Calculations on HfCoAl (space group P31m) with r²SCAN yield a cell parameter a of 6.829 Å and a c lattice constant of 3.379 Å.
Calculations on the (101) face of PtCr (space group P4/mmm) (film thickness 6.5 Å) with GGA-PBEsol (remark: not the ground state; doubtful) yield a magnetic moment per atom of 0.49 μB/atom.
Calculations on a sheet of WSnS4 (space group C2/m) (2 layers) with SCAN+rVV10 yield a calculated energy band gap of 0.00 eV.
With GGA-PBEsol, we obtain for Nb2PdPtGe2 (space group Pmc21) an average volume per atom of 15.6 Å^3/atom.
Calculations on Zr substituting for Sc in ScInN2 (space group Pmc21) (1 in 8) with MACE-MPA-0 (machine-learned potential) yield a substitutional energy of 0.36 eV.
Calculations on Ge replacing B in Li₂BF₅ (space group Fddd) (1/4 substitution) with HSE yield a calculated max. energy gap near EF of 4.177 eV, a calculated energy gap between occupied and unoccupied states of 2.745 eV, a M_tot per cell of 1 μB and a maximum local spin moment of 0.399 μB.
With rVV10, we obtain for ZrHfS₃Se (space group C2/m) a direction-averaged hole mass mh (harmonic mean) of 0.648 m_0, a Hill-averaged shear modulus GH of 24.00 GPa, a modulus of elasticity (Hill average) of 59.42 GPa and a νH of 0.238.
With GGA-PBEsol, we obtain for the (11-20) surface of SnC (space group R-3m) (5.3 Å film) a workfunction of 4.00 eV.
Calculations on Cu2AgAsS4 (space group C2) with r²SCAN yield a mixing enthalpy with respect to I4̄2m Cu₃AsS₄ and I4̄2m Ag₃AsS₄ of 24.02 meV/atom.
Calculations on the (110) face of AgAuMn (space group I4mm) (film thickness 11.8 Å) with HSE yield a calculated energy band gap of 0.00 eV.
Calculations on a thin (010)-oriented layer of SiS₂ (approx. thickness 12 Å, Se instead of the outermost S) with HISS yield an E_vac − E_CBM of 3.69 eV.
With PET-MAD-S 1.6 (machine-learned potential), we obtain for Zn replacing Al in AlIn₃AsSb₃ (space group P3m1) (1/4 substitution) a substitutional energy of 0.37 eV.
With HSE, we obtain for a neutral Sn-on-Zr antisite in Zr6AuSn (space group Pm-3) (32-atom cell, from the pure elements) (remark: doubtful: it includes the strain energy of another functional's geometry) a defect formation energy of 0.23 eV.
Calculations on Al replacing Mg in InYMg (space group P31m) (1/9 substitution) with SOGGA (remark: doubtful: it includes the strain energy of another functional's geometry) yield a substitutional energy of 0.18 eV.
With GGA-PBEsol, we obtain for Ge replacing Al (site 1 of 2) in Al₃Sc₄N₇ (space group C2/m) (1/9 substitution) a substitutional energy of 3.28 eV.
With r²SCAN, we obtain for SnCuCoTi (space group F4̄3m) a cell parameter a of 6.097 Å.